InGa₂AlO₆ in No. 146, -1.5% biaxial strain in the (0001) plane by PBEsol -> energy relative to the unstrained cell 6.625 meV/atom, mean in-plane stress, positive in tension -6.800 GPa
CoPdNi₂Si₈ in No. 8, +0.8% biaxial strain in the (010) plane by MACE-MPA-0 (machine-learned potential) -> energy relative to the unstrained cell 1.104 meV/atom, mean in-plane stress, positive in tension 1.576 GPa
rock-salt cesium bromide, -3% biaxial strain in the (001) plane by MACE-MPA-0 (machine-learned potential) -> energy relative to the unstrained cell 8.276 meV/atom, mean in-plane stress, positive in tension -1.001 GPa
CuPt-ordered GaP₀.₅As₀.₅, +2.4% uniaxial strain along [0001], other dimensions held by PBE -> energy relative to the unstrained cell 5.269 meV/atom, uniaxial stress, positive in tension 3.291 GPa
high quartz (silica), -1% biaxial strain in the (0001) plane by non-SCC DFTB (tight binding) -> energy relative to the unstrained cell 1.119 meV/atom, mean in-plane stress, positive in tension -1.375 GPa
Dy2O2Te in I4/mmm, -0.75% biaxial strain in the (001) plane by CHGNet 0.3.0 (machine-learned potential) -> energy relative to the unstrained cell 1.017 meV/atom, mean in-plane stress, positive in tension -1.197 GPa
Hf₂TiGeO₈ in No. 3, +1.5% uniaxial strain along [001] by PET-MAD-S 1.6 (machine-learned potential) -> energy relative to the unstrained cell 0.760 meV/atom, uniaxial stress, positive in tension 1.308 GPa
ordered Sn₀.₄Si₀.₆ in No. 8, +2% biaxial strain in the (001) plane by LDA -> energy relative to the unstrained cell 7.509 meV/atom, mean in-plane stress, positive in tension 2.334 GPa
InGaAsSb in No. 25, +2.4% uniaxial strain along [100], other dimensions held by PBE -> energy relative to the unstrained cell 4.128 meV/atom, uniaxial stress, positive in tension 1.863 GPa
IrAl₂ in No. 123, +3% biaxial strain in the (001) plane by MACE-MPA-0 (machine-learned potential) -> energy relative to the unstrained cell 30.80 meV/atom, mean in-plane stress, positive in tension 9.092 GPa
ordered Sn₀.₇₅Ge₀.₂₅O₂ in No. 12, -1.6% uniaxial strain along [010] by PET-OMat-S (machine-learned potential) -> energy relative to the unstrained cell 2.998 meV/atom, uniaxial stress, positive in tension -5.063 GPa
GaAl₅N₃P₃ in No. 8, +1% biaxial strain in the (001) plane by PBEsol -> energy relative to the unstrained cell 1.545 meV/atom, mean in-plane stress, positive in tension 1.728 GPa